LDA predicts that Be4SeS3 (P-43m) has a mixing enthalpy with respect to F$\bar{4}$3m BeSe and F$\bar{4}$3m BeS of 11.04 meV/atom. LDA gives Be2SeS (P-4m2) a mixing enthalpy with respect to F$\bar{4}$3m BeSe and F$\bar{4}$3m BeS of 14.15 meV/atom.